Computed values

rhombohedral Be5AlC3 [R-3m]
functional: DFT (r2SCAN)
E_f: -0.24 eV/atom

orthorhombic Na2FeCuAs2 [Ibam]
functional: r2SCAN+rVV10
E_f: -0.41 eV/atom

Ba2BiI [R-3m]
functional: hybrid DFT (HSE06)
E_f: -1.53 eV/atom

cubic Hg3Se2Cl2 [I213]
functional: DFT (PBE)
E_f: -0.47 eV/atom

Au2V2F15 [C2/m]
functional: r2SCAN+U
E_f: -2.13 eV/atom

tetragonal RbLiMn2Bi2 [P4/nmm]
functional: r2SCAN+rVV10
E_f: -0.33 eV/atom

Fe3Zn [Pm-3m]
functional: DFT (r2SCAN)
E_f: 0.01 eV/atom

hexagonal AcMg3P3 [P63/mmc]
functional: DFT (r2SCAN)
E_f: -1.06 eV/atom

tetragonal ditantalum boride [I4/mcm]
functional: DFT (r2SCAN)
E_f: -0.59 eV/atom

orthorhombic Rb2TcOF4 [Immm]
functional: DFT (r2SCAN)
E_f: -2.61 eV/atom

cubic Pa3Sn4 [I-43d]
functional: DFT (PBEsol)
E_f: -0.11 eV/atom

trigonal BaMg2Bi2 [P-3m1]
functional: DFT (r2SCAN)
E_f: -0.80 eV/atom

monoclinic FeAu(CN)3 [Cm]
functional: DFT (r2SCAN)
E_f: 0.35 eV/atom

orthorhombic TcMnAs [Ama2]
functional: DFT (r2SCAN)
E_f: -0.30 eV/atom

trigonal MgMnBi2 [P-3m1]
functional: DFT (r2SCAN)
E_f: -0.10 eV/atom

hexagonal CaHgTl [P63mc]
functional: DFT (r2SCAN)
E_f: -0.44 eV/atom